Simulation summary

Formula	Space group	Case	Theory	Calculated minimum direct band gap [eV]
In3AlN4(11-20)	R-3m	8.0 Å film	HSE	0.303